First-principles data

K2ZnNp3O12 (C2/m) by r2SCAN => average volume per atom 17.5 Å³/atom